Calculated properties

zinc-blende ZnS, Sb-on-Zn substitution, μ_i = μ_i(pure element) for every species
functional: r2SCAN with HSE06 band edges
remark: not checked against measurements
E_form (E_F at midgap): 3.45 eV
favoured charge state with the Fermi energy at the middle of the band gap: 1 e

ordered PbZr0.5Ti0.5O3 (R3m), Pt-on-Pb substitution, 3a site, 9-fold coordinated by O, average neighbour distance 2.77 Å, with elemental reservoirs
functional: r2SCAN with HSE06 band edges
remark: not checked against measurements
E_form (E_F at midgap): 2.72 eV
favoured charge state with the Fermi energy at the middle of the band gap: 0.00 e

ordered Mg0.5Zn0.5O (Pmc21), interstitial Co, chemically ordered alloy, elemental reservoirs (Δμ_i = 0 for all species)
functional: rev-vdW-DF2 with HSE06 band edges
remark: a lower state may be missing; an unsure finite-size correction; not checked against measurements
E_form (E_F at midgap): 2.88 eV
favoured charge state with the Fermi energy at the middle of the band gap: 2 e

zircon-type HfSiO4, Se-on-O substitution, best-case growth conditions for incorporation, μ_Se = 0 eV and μ_O = -3.5 eV with the elemental standard states as zero
functional: r2SCAN with HSE06 band edges
remark: not checked against measurements
E_form (E_F at midgap): 3.96 eV

ordered In0.25Al0.75P (P-43m), interstitial Ni, chemically ordered alloy, elemental reservoirs (Δμ_i = 0 for all species)
functional: HSE06
remark: a lower state may be missing; a hybrid suits this metal reservoir poorly; not checked against measurements
E_form (E_F at midgap): 0.82 eV
favoured charge state with the Fermi energy at the middle of the band gap: 0.00 e
E_form at the VBM (q = +2): -0.38 eV
E_form at the VBM (q = +1): -0.36 eV
E_form at the VBM (q = 0): 0.82 eV

GaAlSb2 (P-4m2), Cr on Ga's site, an ordered alloy, with the pure elements as reservoirs
functional: rev-vdW-DF2 with HSE06 band edges
remark: not checked against measurements
E_form (E_F at midgap): 1.98 eV
favoured charge state with the Fermi energy at the middle of the band gap: 0.00 e

rhombohedral TiBaO3 (R3m), K-on-Ti substitution, μ_i = μ_i(pure element) for every species
functional: r2SCAN with HSE06 band edges
remark: not checked against measurements
E_form (E_F at midgap): 9.00 eV
favoured charge state with the Fermi energy at the middle of the band gap: -3 e

ordered Mg0.5Zn0.5Se (P-4m2), vanadium-on-Zn substitution, chemically ordered alloy, elemental reservoirs (Δμ_i = 0 for all species)
functional: rev-vdW-DF2 with HSE06 band edges
remark: not checked against measurements
E_form (E_F at midgap): 1.03 eV
favoured charge state with the Fermi energy at the middle of the band gap: 1 e

ordered AlSb0.125As0.875 (F-43m), Rh-on-Al substitution, ordered alloy, 16e Wyckoff site, As3Sb1 coordination, average bond length 2.49 Å, chemical potentials of the pure elements
functional: rev-vdW-DF2 with HSE06 band edges
remark: not checked against measurements
E_form (E_F at midgap): 2.00 eV
favoured charge state with the Fermi energy at the middle of the band gap: 0.00 e

ordered Ga0.875Al0.125As (F-43m), La-on-Al substitution, chemically ordered alloy, elemental reservoirs (Δμ_i = 0 for all species)
functional: r2SCAN with HSE06 band edges
remark: not converged with the cell's size; not checked against measurements
E_form (E_F at midgap): 0.57 eV
favoured charge state with the Fermi energy at the middle of the band gap: 0.00 e

InAl7N8 (Cm), Sr on In's site, an ordered alloy, with the pure elements as reservoirs
functional: r2SCAN with HSE06 band edges
remark: not checked against measurements
E_form (E_F at midgap): 2.02 eV
favoured charge state with the Fermi energy at the middle of the band gap: -1 e

ordered Mg0.25Zn0.75Se (P-43m), Y-on-Zn substitution, chemically ordered alloy, elemental reservoirs (Δμ_i = 0 for all species)
functional: rev-vdW-DF2 with HSE06 band edges
remark: not checked against measurements
E_form (E_F at midgap): -1.77 eV
favoured charge state with the Fermi energy at the middle of the band gap: 1 e